DFT results

## amorphous oxide of Ga and Zn in the atomic ratio 5:1, Ga atom (bonded to 4 O at 1.80 to 1.87 Å), defect-free, quenched sample 7
HSE06 on r2SCAN geometries results
remark: such values missed their lab check; a learned potential made the glass
⁷¹Ga C_Q: -8.2 MHz